Computed values

| compound | system | theory | remark | result |
|---|---|---|---|---|
| ALD surface step IrH* + H* → Ir* + H2* on the Al/Ir-terminated IrAl(110) slab | - | harmonic transition-state theory on r2SCAN+rVV10//rev-vdW-DF2 | the same calculation in rev-vdW-DF2 missed its lab check on barriers; no saddle was found on the path | base-10 logarithm of the per-site forward rate constant in s⁻¹ at 200 °C and unit coverages 1.5; base-10 logarithm of the per-site forward rate constant in s⁻¹ at 300 °C and unit coverages 4.2; base-10 logarithm of the per-site forward rate constant in s⁻¹ at 400 °C and unit coverages 6.0; log10 of the reverse rate coefficient in s⁻¹ per surface site at 300 °C, for unit coverages of the reacting species 13.1 |
| CHCO(a) → CHC(a) + O(a) on the Ru(0001) facet | - | harmonic transition-state theory on r2SCAN+rVV10//rev-vdW-DF2 | the same calculation in rev-vdW-DF2 missed its lab check on barriers | log10(k_f/s⁻¹) at 200 °C -1.9; log10(k_f/s⁻¹) at 300 °C 0.7; log10(k_f/s⁻¹) at 400 °C 2.4; log10 of the reverse rate coefficient in s⁻¹ per surface site at 300 °C, for unit coverages of the reacting species -7.6 |
| reaction Rh(Me-amd)(CO)2* → Rh(CO)2* + Me-amd* on Al/Rh-terminated RhAl(110) | Me-amd: N,N'-dimethylacetamidinate | harmonic transition-state theory on optB88-vdW//rev-vdW-DF2 | the same calculation in rev-vdW-DF2 missed its lab check on barriers | log10(k_f/s⁻¹) at 200 °C 12.6; log10(k_f/s⁻¹) at 300 °C 12.7; log10(k_f/s⁻¹) at 400 °C 12.7; log10 of the reverse rate coefficient in s⁻¹ per surface site at 300 °C, for unit coverages of the reacting species 5.8; log10 of the reactive sticking probability at 300 °C 0.0 |
| the reaction CH2CC(O)CCHCHC* + O* → CHCC(O)CCHCHC* + OH* on Ir(111) | - | harmonic transition-state theory on RPBE//rev-vdW-DF2 | close to its periodic image, so may depend on the cell's size; a much lower path may exist | base-10 logarithm of the per-site forward rate constant in s⁻¹ at 200 °C and unit coverages 0.5; base-10 logarithm of the per-site forward rate constant in s⁻¹ at 300 °C and unit coverages 2.7; base-10 logarithm of the per-site forward rate constant in s⁻¹ at 400 °C and unit coverages 4.3; log10 of the reverse rate coefficient in s⁻¹ per surface site at 300 °C, for unit coverages of the reacting species 3.3 |
| HCOOH* + Cl* → HCOO* + HCl* on Mo(110) (8.0 Cl/nm² precoverage) | 1.12 nm² cell | harmonic transition-state theory on r2SCAN+rVV10//rev-vdW-DF2 | the same calculation in rev-vdW-DF2 missed its lab check on clean surfaces' barriers; the layer rearranges into a higher form than its reference, and a lower one may exist; the barrier may be far too high, as the path may not begin at the reactant's lowest pose; may be too fast, as any rise to the separated fragments isn't counted | base-10 logarithm of the per-site forward rate constant in s⁻¹ at 200 °C and unit coverages -0.7; base-10 logarithm of the per-site forward rate constant in s⁻¹ at 300 °C and unit coverages 1.9; base-10 logarithm of the per-site forward rate constant in s⁻¹ at 400 °C and unit coverages 3.8 |
| TiBr4* + SiI3* -> TiBr3* + SiBrI3* on Si-terminated C54-TiSi2 (111) | - | harmonic transition-state theory on rev-vdW-DF2 | this method missed its lab check on barriers; further bonds break past the saddle | base-10 logarithm of the per-site forward rate constant in s⁻¹ at 200 °C and unit coverages 3.9; base-10 logarithm of the per-site forward rate constant in s⁻¹ at 300 °C and unit coverages 5.6; base-10 logarithm of the per-site forward rate constant in s⁻¹ at 400 °C and unit coverages 6.8; log10 of the reverse rate coefficient in s⁻¹ per surface site at 300 °C, for unit coverages of the reacting species 13.1 |
| Mo(C6H6)(NH3)(ad) → Mo(C6H6)(NH2)(ad) + H(ad) on β-Mo2N(001) (Mo/N-terminated) | - | harmonic transition-state theory on optB88-vdW//rev-vdW-DF2 | the same calculation in rev-vdW-DF2 missed its lab check on barriers; close to its periodic image, so may depend on the cell's size | log10(k_f/s⁻¹) at 200 °C 3.7; log10(k_f/s⁻¹) at 300 °C 5.1; log10(k_f/s⁻¹) at 400 °C 6.2 |
| the reaction CHCHCO* → CCHCO* + H* on Rh(111) | - | harmonic transition-state theory on r2SCAN+rVV10//rev-vdW-DF2 | the same calculation in rev-vdW-DF2 missed its lab check on barriers; the slab's lower magnetic state isn't used | log10(k_f/s⁻¹) at 200 °C 8.9; log10(k_f/s⁻¹) at 300 °C 9.6; log10(k_f/s⁻¹) at 400 °C 10.1; log10 of the reverse rate coefficient in s⁻¹ per surface site at 300 °C, for unit coverages of the reacting species 8.0 |
| bond cleavage in adsorbed MoOI4 yielding MoI4* + O* on the Mo/Si termination of tetragonal MoSi2(110) | - | harmonic transition-state theory on optB88-vdW//rev-vdW-DF2 | the same calculation in rev-vdW-DF2 missed its lab check on barriers | log10(k_f/s⁻¹) at 200 °C 4.3; log10(k_f/s⁻¹) at 300 °C 5.8; log10(k_f/s⁻¹) at 400 °C 6.8; log10 of the reverse rate coefficient in s⁻¹ per surface site at 300 °C, for unit coverages of the reacting species 0.7; log10 of the reactive sticking probability at 300 °C 0.0 |
| reaction Ru(chd)(CO)* → Ru(chd)* + CO* on Al-terminated RuAl(100) | chd: 1,3-cyclohexadiene | harmonic transition-state theory on rev-vdW-DF2 | this method missed its lab check on barriers; the saddle has no imaginary mode on a rigid slab | log10(k_f/s⁻¹) at 200 °C -4.6; log10(k_f/s⁻¹) at 300 °C -1.6; log10(k_f/s⁻¹) at 400 °C 0.4; log10 of the reverse rate coefficient in s⁻¹ per surface site at 300 °C, for unit coverages of the reacting species 7.4 |
| reaction Pt(Cp)* + H* → Pt* + CpH* on Si-terminated PtSi(011) (axes b < a < c) | - | harmonic transition-state theory on rev-vdW-DF2 | this method missed its lab check on barriers; only an estimate, as no saddle converged | base-10 logarithm of the per-site forward rate constant in s⁻¹ at 200 °C and unit coverages -1.6; base-10 logarithm of the per-site forward rate constant in s⁻¹ at 300 °C and unit coverages 1.2; base-10 logarithm of the per-site forward rate constant in s⁻¹ at 400 °C and unit coverages 3.2; log10 of the reverse rate coefficient in s⁻¹ per surface site at 300 °C, for unit coverages of the reacting species 3.1 |
| the reaction cyclo[CH(SiCl)CHCHCHCH]* → cyclo[CH(Si)CHCHCHCH]* + Cl* on Ni-terminated δ-Ni2Si(100) (axes b < a < c) | - | harmonic transition-state theory on optB88-vdW//rev-vdW-DF2 | the same calculation in rev-vdW-DF2 missed its lab check on barriers; no saddle, as the path falls straight to the products | log10(k_f/s⁻¹) at 200 °C 12.1; log10(k_f/s⁻¹) at 300 °C 12.2; log10(k_f/s⁻¹) at 400 °C 12.2; log10 of the reverse rate coefficient in s⁻¹ per surface site at 300 °C, for unit coverages of the reacting species 9.9 |